Calculated properties

DFT-PBEsol run on rhombohedral RbLi2BiCl6 (R-3) finished: me* = 0.96 m0
MVS run on cubic Na3TeO4Cl (P-43m) finished: me* = 0.59 m0
r2SCAN+rVV10 run on monoclinic Ba10SbP7 (C2) finished: me* = 1.19 m0
DFT-PBEsol run on tetragonal Al2CS (P-4m2) finished: me* = 0.26 m0